Compound & Space group & Functional & Density of states within about 0.4 eV of the Fermi level [states/eV per atom] & Spin polarisation near the Fermi level [%] & Largest spin moment on one atom [μB] \\
\hline
ErRu₂Sn & I4/mmm & r2SCAN & 0.954 & -16.74 & 3.000 \\